formula, system, method, remark, conduction band minimum below the vacuum level [eV]
WSSe, "sheet, two layers, turned 180°, S over W", PBE+D3(BJ), doubtful, 3.29
SnS2, sheet, DFT (LDA), -, 5.55
SbGaSe2S, "2D form, two monolayers in the same orientation, selenium above sulfur", PBE+D3, doubtful, 4.84
ScGe2SbS5, 2D form, DFT-PBEsol, doubtful, 5.56
InGaSSe, "sheet, two layers, parallel, Se over In", PBE+D3(BJ), doubtful, 4.93
BiSbSTe2, "2D form, bilayer, 180° twist, Te on top of Te", r²SCAN+rVV10, doubtful, 4.23
Sb2Se2Te, "2D form, bilayer, parallel stacking, Se over Se", DFT-HSE06, -, 4.58
Bi2Se2Te, "sheet, two layers, turned 180°, Se over Se", vdW-DF-cx, -, 4.83
GaSe, "2D form, two monolayers in the same orientation, selenium above gallium", r²SCAN+D3(BJ), -, 3.66
MoTe2, "2D form, two monolayers in the same orientation, tellurium above molybdenum", rev-vdW-DF2, doubtful, 4.08
CdI2, "2D form, bilayer, parallel stacking, I over I", PBE+D3(BJ), -, 3.90
PtS2, "2D form, bilayer, 180° twist, S on top of S", MS2, -, 4.62
NiClBr, "2D form, 2L, θ = 180°, Cl atop Ni", DFT (LDA), doubtful, 5.26
BiAsSe2Te, "2D form, two monolayers in the same orientation, tellurium above selenium", HSEsol, doubtful, 5.35
WSeTe, sheet, PW91, doubtful, 3.79
AlInCdS4, "2D form, bilayer, 180° twist, S on top of S", RPBE+D3, doubtful, 3.94